* WMoSe2Te2, 2D sheet: DFT-PBEsol ionization potential (IP) 4.96 eV